{"formula": "σ-dinickel diphosphate", "case": "neutral O vacancy (site 1 of 4), calculated in a cell of 44 atoms", "xc": "DFT-PBEsol", "remark": "not the ground state", "net spin moment of the cell [μB]": 16, "largest spin moment on one atom [μB]": 1.629}
{"formula": "BaThP₂O₈", "sg": "C2/c, monoclinic", "case": "neutral Th on the Ba site, calculated in a cell of 48 atoms", "xc": "optB86b-vdW", "net spin moment of the cell [μB]": 2, "largest spin moment on one atom [μB]": 1.017}
{"formula": "fluorite-type platinum dialuminide", "case": "substitutional Fe on the Pt site, 1/16 substitution", "xc": "DFT (r2SCAN)", "remark": "doubtful", "net spin moment of the cell [μB]": 2.358}
{"formula": "ordered GaSe₀.₇₅S₀.₂₅", "sg": "P6̄m2, hexagonal", "case": "neutral Ga on the Se site (site 3 of 3), calculated in a cell of 48 atoms", "xc": "rVV10", "remark": "doubtful: the moment doesn't fit the electron count, so bands are partly filled on this k-mesh", "net spin moment of the cell [μB]": 0.750, "largest spin moment on one atom [μB]": 0.106}
{"formula": "Mg₄AlTaO₈", "sg": "F4̄3m, cubic", "case": "substitutional Hf on the Ta site, 1/4 substitution", "xc": "MS-B86bl", "net spin moment of the cell [μB]": 0.998, "largest spin moment on one atom [μB]": 0.052}
{"formula": "La2Sn2O7", "sg": "Fd-3m", "case": "C substituting for O (next to 2 Sn), 1 in 28", "xc": "DFT-PBEsol", "net spin moment of the cell [μB]": 2}
{"formula": "21R-carborundum", "sg": "R3m, rhombohedral", "case": "substitutional Se on the Si site (site 1 of 7), Se doping level: 14.3%", "xc": "optB88-vdW", "remark": "doubtful: the moment doesn't fit the electron count, so bands are partly filled on this k-mesh", "net spin moment of the cell [μB]": 0.808, "largest spin moment on one atom [μB]": 0.281}
{"formula": "MgCrFe₂B₄", "sg": "Pmmm, orthorhombic", "xc": "hybrid DFT (HSE06)", "net spin moment of the cell [μB]": 14.57, "largest spin moment on one atom [μB]": 2.135}
{"formula": "1:2 ordered perovskite barium calcium tantalate", "case": "substitutional W on the Ta site, 1/6 substitution", "xc": "DFT-PBEsol", "net spin moment of the cell [μB]": 1, "largest spin moment on one atom [μB]": 0.305}
{"formula": "ordered Ag₂S₀.₅Se₀.₅", "sg": "P4mm, tetragonal", "case": "substitutional Pb on the Ag site, 1/16 substitution", "xc": "r2SCAN0", "remark": "doubtful: the run may have ended in a false, metastable or unconverged electronic or spin state", "net spin moment of the cell [μB]": 0.000, "largest spin moment on one atom [μB]": 0.000}
{"formula": "zircon-type lutetium vanadate", "sg": "I4₁/amd, tetragonal", "case": "substitutional Cd on the vanadium site, 1/6 substitution", "xc": "DFT (r2SCAN)", "net spin moment of the cell [μB]": 3, "largest spin moment on one atom [μB]": 0.562}
{"formula": "Ba₃NiO₄", "sg": "R3̄c, rhombohedral", "case": "substitutional As on the Ni site, 1/4 substitution", "xc": "DFT (r2SCAN)", "net spin moment of the cell [μB]": 5, "largest spin moment on one atom [μB]": 1.305}
{"formula": "lead tetraborate", "sg": "Pmn2₁, orthorhombic", "case": "substitutional In on the Pb site, 1/4 substitution", "xc": "DFT-PBEsol", "net spin moment of the cell [μB]": 1, "largest spin moment on one atom [μB]": 0.282}
{"formula": "barium zirconium oxide", "sg": "I4/mcm, tetragonal", "case": "substitutional Sr on the Zr site, 1/8 substitution", "xc": "DFT-PBEsol", "net spin moment of the cell [μB]": 2, "largest spin moment on one atom [μB]": 0.203}
{"formula": "modified spinel dimagnesium silicate", "case": "substitutional As on the Si site, 1/4 substitution", "xc": "DFT (r2SCAN)", "net spin moment of the cell [μB]": 0.999, "largest spin moment on one atom [μB]": 0.246}
{"formula": "barium aluminum tantalate", "sg": "Fm3̄m, cubic", "case": "neutral Ta on the Al site, calculated in a cell of 40 atoms", "xc": "HLE17", "remark": "doubtful: the moment doesn't fit the electron count, so bands are partly filled on this k-mesh", "net spin moment of the cell [μB]": 1.33, "largest spin moment on one atom [μB]": 0.541}
{"formula": "CsVS₃", "sg": "P1̄, triclinic", "case": "substitutional Ba on the Cs site, Ba doping level: 25%", "xc": "hybrid DFT (HSE06)", "remark": "doubtful: the run may have ended in a false, metastable or unconverged electronic or spin state", "net spin moment of the cell [μB]": 1, "largest spin moment on one atom [μB]": 1.530}
{"formula": "In₃GaAl₂P₆", "sg": "Pm, monoclinic", "case": "neutral Al vacancy (site 2 of 2), calculated in a cell of 24 atoms", "xc": "PBEsol+SOC", "remark": "doubtful: the moment doesn't fit the electron count, so bands are partly filled on this k-mesh", "net spin moment of the cell [μB]": 1.203, "largest spin moment on one atom [μB]": 0.246, "largest orbital moment on one atom, in size [μB]": 0.001}
{"formula": "MgAl2O4 spinel", "sg": "Fd-3m", "case": "Ni substituting for Mg, 1 in 8", "xc": "r2SCAN+rVV10", "net spin moment of the cell [μB]": 2, "largest spin moment on one atom [μB]": 1.617}
{"formula": "Eu₂H₃Cl", "sg": "P3̄m1, trigonal", "case": "substitutional Se on the Cl site, 1/4 substitution", "xc": "DFT-PBEsol", "net spin moment of the cell [μB]": 55, "largest spin moment on one atom [μB]": 6.601}
{"formula": "LiNbO3-type zinc tin trioxide", "case": "substitutional Cu on the Sn site, 1/8 substitution", "xc": "LDA+U", "remark": "doubtful: the moment doesn't fit the electron count, so bands are partly filled on this k-mesh", "net spin moment of the cell [μB]": 1.157, "largest spin moment on one atom [μB]": 0.762}
{"formula": "ordered Sn₀.₅Ge₀.₅SSe", "sg": "P3m1, trigonal", "case": "substitutional P on the Se site (next to 3 Ge), 1/8 substitution", "xc": "r2SCAN+D3(BJ)", "net spin moment of the cell [μB]": 1, "largest spin moment on one atom [μB]": 0.396}
{"formula": "MgTlF₃", "sg": "Pm3̄m, cubic", "case": "substitutional Cd on the Tl site, 1/8 substitution", "xc": "r2SCAN+rVV10", "net spin moment of the cell [μB]": 1, "largest spin moment on one atom [μB]": 0.508}
{"formula": "KBi₂SbO₆", "sg": "R3, rhombohedral", "case": "neutral K vacancy, calculated in a cell of 40 atoms", "xc": "DFT-PBEsol", "remark": "doubtful: the moment doesn't fit the electron count, so bands are partly filled on this k-mesh", "net spin moment of the cell [μB]": 0.751, "largest spin moment on one atom [μB]": 0.092}